Computed values

When the (110) surface of TlCuZrSe3 (space group Cmcm) (3.7 Å film) is calculated with r²SCAN, the γ_surf is 0.72 J/m^2.
We ran AM05 on a neutral K interstitial in KTlAu2Te2 (space group P-3m1) (24-atom cell) and found that its electronic DOS in a window of about ±0.4 eV centered on the Fermi energy is 0.181 states/eV per atom.
We ran r2SCAN-L on Al5As3Sb2 (space group R3m) (remark: doubtful: it includes the strain energy of another functional's geometry) and found that its formation energy is -0.43 eV/atom.
We ran HSE06 on Nb substituting for W (next to 6 Se) in W3MoSe3Te5 (space group P3m1) (1 in 9) (remark: doubtful) and found that its net μ_spin per cell is 0.500 μB and its largest on-site spin moment is 0.122 μB.
We ran r²SCAN on La3SnO2 (space group I4/mmm) and found that its length of lattice vector a is 4.826 angstrom and its unit-cell parameter c is 12.24 angstrom.
We ran rVV10 on germanium substituting for arsenic (Ge(As)) (5-fold site) in As2S3 (diarsenic trisulfide) (space group Pnma) (dopant: Ge, 6.25%) and found that its net μ_spin per cell is 0.984 μB and its largest on-site spin moment is 0.141 μB.
We ran HSE06 on Cu2CdSnSeTe3 (space group Cm) (remark: doubtful) and found that its theoretical max. energy gap near E_F is 0.665 eV.
When W4C3Si (space group P6_3/mmc) is calculated with HSE06, the formation energy is 0.24 eV/atom.
We ran MACE-MPA-0 (machine-learned potential) on the hafnium titanium carbide HfTi4C5 (space group I4/m) and found that its bulk modulus is 252 GPa.
When In15Ga9Te12As2Se10 (space group Cm) (pair in the far arrangement) is calculated with rVV10 (remark: doubtful: the reference from which the result counts may be unsound), the pair interaction energy (negative = attractive) is -0.117 eV.
When scandium substituting for copper (Sc(Cu)) in CuPN2 (space group I-42d) (1 in every 8 substituted) is calculated with r²SCAN (remark: doubtful: the moment doesn't fit the electron count, so bands are partly filled on this k-mesh), the theoretical max. energy gap near E_F is 1.723 eV and the theoretical electronic gap between occupied and empty levels is 0.000 eV.
When the (101) surface of Ti2MoGa2 (space group P4/mbm) (12.1 Å film) is calculated with r2SCAN+SOC (remark: doubtful: it includes the strain energy of another functional's geometry), the γ_surf is 2.18 J/m^2.
When a neutral indium vacancy (V(In)) (12-fold site) in Ag-Cu-In compound Ag4CuIn (space group Cm) (36-site supercell) is calculated with PBEsol, the electronic DOS in a window of about ±0.4 eV centered on the Fermi energy is 0.289 states/eV per atom.
We ran HSE06 on aluminum substituting for tin (Al(Sn)) in SnGeN2 (space group Ima2) (1 in every 8 substituted) (remark: doubtful) and found that its net μ_spin per cell is 0.500 μB and its largest on-site spin moment is 0.087 μB.
When a neutral rubidium vacancy (V(Rb)) in cesium rubidium hydride CsRbH2 (space group Cmmm) (in-plane strain: +1.2% biaxial, plane: (110), cell size: 32 atoms, μ_i = μ_i(pure element)) is calculated with PET-OMat-S+D3(BJ) (machine-learned potential) (remark: doubtful), the E_form is 1.38 eV.
When molybdenum substituting for magnesium (Mo(Mg)) in magnesium metagermanate ilmenite (1 in every 8 substituted) is calculated with BLYP, the net μ_spin per cell is 2.074 μB and the largest on-site spin moment is 1.759 μB.
When the (110) surface plane of vanadium gold sulfide V2AuS4 (space group Imm2) (t_film = 15.3 Å) is calculated with PET-OMAD-S (machine-learned potential), the γ_surf is 1.13 J/m^2.
When the (010) surface of Nb4W3 (space group Cm) (4.8 Å film) is calculated with EV93, the electronic DOS in a window of about ±0.2 eV centered on the Fermi energy is 1.034 states/eV per atom.
When the Sc-Pt-Ag compound Sc4Pt2Ag (space group R-3m) is calculated with PBEsol, the min. optical phonon freq. at Γ (imag. as negative) is 67.45 cm⁻¹.
We ran PBEsol on platinum substituting for cobalt (Pt(Co)) (site 3 of 6) in Co-Ag-Cu compound Co6AgCu7 (space group Amm2) (dopant: Pt, 16.7%) and found that its length of lattice vector a is 4.111 angstrom, its lattice constant b is 2.561 angstrom, its unit-cell parameter c is 31.25 angstrom, its ⟨d_NN⟩ (dopant site, 12-fold coordination) is 2.619 angstrom and its atomic volume change ΔΩ/Ω_0 is 3.512 %.
We ran PBEsol on Mg substituting for In in Ca2Zn4InGa3 (space group P-4m2) (1 in 4) and found that its electronic DOS in a window of about ±0.4 eV centered on the Fermi energy is 0.353 states/eV per atom.
When Sn substituting for In in Ba2SrIn (space group P4/mmm) (25% Sn) is calculated with LDA, the electronic DOS in a window of about ±0.4 eV centered on the Fermi energy is 1.171 states/eV per atom.
We ran PBEsol on silver substituting for tungsten (Ag(W)) in delta-tungsten mononitride (space group P-6m2) (1 in every 18 substituted) and found that its electronic DOS in a window of about ±0.4 eV centered on the Fermi energy is 0.423 states/eV per atom.
We ran HISS on CoGa2 (space group Cmcm) and found that its theoretical band-gap energy is 0.00 eV.
When the (010) surface of InGa2Al2P5 (space group Cm) (3.9 Å film) is calculated with HISS, the theoretical lowest direct band-gap energy E_dir is 3.223 eV.
We ran r²SCAN on Mg8Ru3RhIr2Au2 (space group Pm) and found that its formation energy is -0.24 eV/atom.
We ran r²SCAN on mercury substituting for indium (Hg(In)) (next to 11 Ag and 1 In) in Ag-In compound Ag13In3 (space group Amm2) (1 in every 6 substituted) and found that its energy of substitution is 0.26 eV.
When Hf substituting for Y in CrB-type YSi (space group Cmcm) (1 in 16) is calculated with PET-MAD-S 1.6 (machine-learned potential), the energy of substitution is 0.73 eV.
When the (110) surface of Pb4SSe2Te (space group P4/mmm) (9.2 Å film) is calculated with r2SCAN+rVV10, the γ_surf is 0.33 J/m^2.
When scandium substituting for germanium (Sc(Ge)) in β-molybdenum digermanide (1 in every 18 substituted) is calculated with PBEsol, the electronic DOS in a window of about ±0.4 eV centered on the Fermi energy is 0.308 states/eV per atom.
We ran TASK on the (001) surface plane of sodium iridium oxide Na2IrO4 (space group C2/m) (t_film = 10.4 Å) and found that its electronic DOS in a window of about ±0.2 eV centered on the Fermi energy is 0.540 states/eV per atom, its spin polarization ratio near the Fermi energy is 100 % and its largest on-site spin moment is 0.488 μB.
When Zr substituting for Ti (site 2 of 3) in SrPb2Ti3O9 (space group Pm) (1 in 6) is calculated with HSE06 (remark: doubtful: it includes the strain energy of another functional's geometry), the energy of substitution is -0.76 eV.